Computed values

Crystal & Space group & Case & Method & Remark & Result \\
\hline
Cu & - & thin film exposing the (001) face, about 7 Å thick, with Al for the outermost Cu & DFT-PBEsol & - & electronic density of states near the Fermi level (within about 0.2 eV) 0.482 states/eV per atom \\
MnP-type NiSi & Pnma & - & LDA (VWN) & - & electronic density of states near the Fermi level (within about 0.2 eV) 0.256 states/eV per atom \\
intermetallic Bi$_{2}$Pd(100) & I4/mmm & 5.0 Å film & DFT-r2SCAN & - & electronic density of states near the Fermi level (within about 0.2 eV) 0.526 states/eV per atom \\
AuAg6 & R-3 & (11-20) surface, 3.8 Å film & DFT-PBE & - & electronic density of states near the Fermi level (within about 0.2 eV) 0.302 states/eV per atom \\
HfTiCSi & Pmc21 & (010) surface, 4.8 Å film & DFT (LDA) & - & electronic density of states near the Fermi level (within about 0.2 eV) 0.847 states/eV per atom \\
hafnium tantalum silicide (HfTa$_{2}$Si$_{6}$) & - & thin film exposing the (001) face, about 13 Å thick ({0001} on the underlying hexagonal axes), with Pt for the outermost Si & DFT-PBE & - & electronic density of states near the Fermi level (within about 0.2 eV) 0.573 states/eV per atom \\
TiTaSi4 & F222 & (110) surface, 6.2 Å film & DFT-PBEsol & - & electronic density of states near the Fermi level (within about 0.2 eV) 0.685 states/eV per atom \\
intermetallic Mn$_{2}$NiAg & P4/mmm & - & DFT-PBE & - & electronic density of states near the Fermi level (within about 0.2 eV) 0.643 states/eV per atom; average electron speed at the Fermi level 3.607 10⁵ m/s; spin polarization around the Fermi energy -54.85 %; largest local spin magnetic moment μ$_{spin}$ 3.632 Bohr magnetons \\
CdI2-type TiTe$_{2}$ & - & two-dimensional (2D) nanosheet, 1 layer & rev-vdW-DF2 & - & electronic density of states near the Fermi level (within about 0.2 eV) 0.481 states/eV per atom \\
Rh & Fm-3m & - & DFT-PBE & - & electronic density of states near the Fermi level (within about 0.2 eV) 1.265 states/eV per atom; average electron speed at the Fermi level 6.232 10⁵ m/s \\
intermetallic Li$_{2}$Sn$_{5}$(100) & P4/mbm & 5.1 Å film & vdW-DF-cx & - & electronic density of states near the Fermi level (within about 0.2 eV) 0.416 states/eV per atom \\
intermetallic HfOs & Pm$\bar{3}$m & - & DFT-PBE & - & electronic density of states near the Fermi level (within about 0.2 eV) 0.144 states/eV per atom \\
Pd2Au3 & C2/m & - & DFT-PBEsol & doubtful & electronic density of states near the Fermi level (within about 0.2 eV) 0.419 states/eV per atom \\
intermetallic MoMn(010) & Cmmm & 10.6 Å film & DFT-PBEsol & doubtful & electronic density of states near the Fermi level (within about 0.2 eV) 1.168 states/eV per atom; spin polarization around the Fermi energy 26.71 %; largest local spin magnetic moment μ$_{spin}$ 1.960 Bohr magnetons \\
cobalt nickel arsenide (CoNiAs$_{2}$) & P$\bar{3}$m1 & (11$\bar{2}$0) facet, 7.2 Å film & optB86b-vdW & - & electronic density of states near the Fermi level (within about 0.2 eV) 0.622 states/eV per atom \\
titanium niobium silicide (TiNbSi$_{4}$) & F222 & - & DFT-r2SCAN & - & electronic density of states near the Fermi level (within about 0.2 eV) 0.242 states/eV per atom \\